Relaxed structures from a DFT study of Al on In's site next to Ga on In's site in In2O3 (Ia-3); on the In site with 6 O at a mean 2.18 Å and the In site with 6 O at a mean 2.19 Å

They can include metastable forms, forms that only their symmetry keeps from distorting, and reference structures, such as a clean host or a free molecule. Many lattices were held, and may come from another functional. Learned potentials proposed many of the starting structures, and made any amorphous part.

A supercell with the defect (1 Al, 1 Ga, 62 In and 96 O atoms, charge +1, net moment 1 μB), relaxed in HSE06:
160
Lattice="0 -10.157 -10.157 0 -10.157 10.157 -10.157 0 10.157" pbc="T T T"
In -2.154 -10.18 -7.655
O -0.969 -11.585 -6.467
O -1.419 -8.819 -6.081
In -2.547 -12.351 -5.092
In -0.001 -10.159 -5.082
O -1.42 -13.903 -4.115
O -3.672 -8.814 -4.113
O -4.12 -11.574 -3.737
O -1.353 -11.134 -3.678
O -0.971 -6.502 -3.739
In -0.002 -12.694 -2.882
In -2.206 -15.234 -2.551
In -2.894 -10.158 -2.546
In -2.198 -5.083 -2.544
Ga -0.129 -17.692 -2.276
In -5.098 -12.695 -2.198
In 0.001 -7.619 -2.194
O -3.735 -14.265 -1.425
O -0.965 -13.84 -1.353
O -6.483 -11.115 -1.429
O -1.354 -9.193 -1.42
O -4.124 -8.736 -1.348
O -0.965 -3.681 -1.346
O -1.384 -16.638 -1.049
O -3.687 -11.503 -0.974
O -1.418 -6.427 -0.967
In -0.018 -15.265 -0.026
In -2.549 -13.042 -0.003
In -7.668 -12.318 -0.026
In -5.096 -10.158 -0.008
In -0.002 -10.154 0.003
In -2.546 -7.962 -0.002
In -2.511 -2.858 -0.022
Al -0.015 -0.065 0.064
O -1.308 -1.262 0.805
O -6.537 -8.806 0.927
O -3.61 -16.594 0.956
O -1.427 -11.502 0.965
O -3.664 -6.41 0.963
O -0.831 -19.033 1.278
O -4.118 -13.813 1.338
O -6.099 -11.567 1.334
O -8.901 -11.011 1.316
O -4.093 -3.633 1.329
O -1.348 -14.275 1.4
O -3.752 -9.182 1.414
O -0.974 -8.734 1.357
O -6.427 -6.034 1.426
O -1.341 -4.067 1.421
In -0.012 -12.695 2.19
In -5.081 -7.609 2.191
In -2.881 -15.237 2.535
In -7.31 -10.151 2.514
In -2.2 -10.156 2.54
In -2.882 -5.061 2.533
In -5.095 -12.692 2.87
In -10.145 -7.648 2.86
In -0.002 -7.613 2.898
In -5.08 -2.532 2.88
O -1.333 -16.221 3.641
O -3.746 -11.126 3.645
O -3.725 -0.966 3.641
O -4.103 -16.657 3.73
O -6.42 -14.267 3.655
O -9.181 -13.806 3.73
O -0.976 -11.566 3.744
O -8.81 -9.194 3.669
O -6.058 -8.737 3.711
O -4.109 -6.492 3.725
O -1.348 -6.04 3.673
O -6.43 -4.093 3.654
O -3.659 -13.891 4.096
O -6.517 -11.495 4.092
O -1.418 -8.805 4.12
O -8.736 -6.425 4.094
O -3.663 -3.732 4.103
In -2.536 -17.437 5.067
In -10.155 -15.235 5.081
In -5.073 -15.233 5.076
In -0.004 -15.234 5.077
In -7.616 -13.042 5.079
In -2.55 -12.353 5.072
In -5.082 -10.159 5.073
In -0.028 -10.132 5.12
In -7.613 -7.958 5.079
In -2.55 -7.271 5.072
In -5.088 -5.075 5.07
In -7.63 -2.87 5.085
O -6.492 -16.581 6.05
O -1.422 -13.879 6.053
O -8.743 -11.511 6.052
O -3.645 -8.818 6.051
O -6.493 -6.422 6.052
O -6.062 -13.823 6.418
O -4.1 -11.57 6.42
O -9.184 -8.742 6.425
O -6.056 -3.654 6.417
O -6.474 -19.345 6.512
O -3.737 -16.213 6.5
O -8.825 -14.287 6.526
O -1.352 -11.112 6.514
O -6.41 -9.182 6.504
O -0.953 -6.553 6.463
O -3.727 -6.046 6.484
O -8.82 -4.086 6.508
In -5.087 -17.776 7.273
In -0.018 -12.681 7.307
In -5.051 -7.623 7.276
In -7.302 -15.276 7.607
In -7.958 -10.156 7.62
In -2.826 -10.145 7.631
In -7.273 -5.079 7.616
In -5.083 -12.695 7.943
O -8.901 -16.471 8.643
O -3.738 -14.249 8.727
O -6.406 -11.123 8.739
O -8.803 -6.05 8.744
O -6.087 -16.653 8.82
O -9.186 -11.575 8.816
O -1.02 -9.156 8.789
O -3.973 -8.734 8.807
O -6.027 -6.515 8.811
O -9.339 -1.308 8.892
O -6.533 -13.91 9.17
O -3.634 -11.484 9.173
O -8.736 -8.812 9.194
O -6.513 -3.723 9.183
O -8.767 -19.185 9.56
In -7.63 -17.383 10.186
In -5.077 -15.214 10.151
In -7.616 -12.347 10.158
In -5.048 -10.156 10.155
In -2.427 -7.991 10.179
In -7.606 -7.275 10.157
In -10.155 -5.082 10.161
In -5.071 -5.084 10.154
O -8.752 -13.903 11.097
O -6.467 -8.814 11.119
O -8.734 -3.707 11.125
O -9.202 -16.636 11.489
O -6.048 -11.569 11.499
O -9.18 -6.49 11.516
O -8.814 -11.117 11.594
O -3.679 -9.187 11.564
O -6.411 -6.052 11.573
In -5.052 -7.622 12.344
In -10.136 -2.512 12.315
In -7.974 -15.216 12.702
In -7.274 -10.147 12.709
In -7.955 -5.075 12.699
O -9.194 -13.804 13.89
O -8.815 -9.182 13.903
O -6.056 -8.728 13.889
O -6.509 -11.494 14.272
O -8.741 -6.424 14.283
In -5.087 -10.152 15.231
In -7.632 -7.954 15.279
O -8.764 -11.478 16.235
O -9.251 -8.655 16.808
In -8.036 -10.162 17.796
